According to r2SCAN, SrMgPdAg in R3m has a first-neighbor distance r(Mg–Pd) of 2.70 Å, a first-neighbor distance r(Mg–Ag) of 2.77 Å and a first-neighbor distance r(Sr–Pd) of 3.14 Å.
According to r2SCAN, Mg2MoPt9 in P4/mmm has a maximum ρλ over the transport axes of 26.0 ×10⁻¹⁶ Ω m² and a spin polarization of the current of 6 %.